## Ge-doped cubic BN (F-43m) with 1.56% of the N sites substituted (1.3×10²¹ cm⁻³), non-SOC calculation, ordered array of charge-neutral dopants, undoped r2SCAN cell parameters, dopant point group 3m
HSE06 on r2SCAN geometries results
remark: not checked against measurements; another form is close in energy, and other methods may prefer it
calculated mean energy of the lowest majority-spin Ge p level in the gap (above the valence band edge): 1.39 eV
calculated bottom of the lowest majority-spin Ge p level in the gap (above the valence band edge): 1.26 eV
calculated top of the lowest majority-spin Ge p level in the gap (above the valence band edge): 1.45 eV
filling of the lowest majority-spin Ge p level in the gap: 100 %
share on Ge of the lowest majority-spin Ge p level in the gap: 35 %